{"compound": "strontium niobium molybdenum oxide (Sr₂NbMoO₆)", "space_group": "#194", "method": "r²SCAN+rVV10", "magnetic moment [μ_B/atom]": 0.00}
{"compound": "LiAlSe2", "space_group": "Cmmm", "method": "DFT-r2SCAN", "magnetic moment [μ_B/atom]": 0.00}
{"compound": "Li-Gd compound Li₂Gd", "space_group": "#227", "method": "DFT-PBE", "magnetic moment [μ_B/atom]": 0.00}
{"compound": "full-Heusler Co₂TaSi", "method": "DFT-r2SCAN", "magnetic moment [μ_B/atom]": 0.73}